crystal & case & functional & remark & H dissociation energy to interstitial H 5.0 Å into a-InGaZnO4, E_F at the VBM of a-InGaZnO4 [eV] \\
\hline
O vacancy with added H near the amorphous SiO2/amorphous InGaZnO4 interface (model 2) & 3.4 angstroms inside the InGaZnO4 (amorphous) from interface 2 & DFT-r2SCAN & one site in one model; includes a wider rearrangement of the stack; a lower structure may be missing; the passivant doesn't stay bonded at the defect; its depth differs with its charge; not checked against measurements & 0.35 \\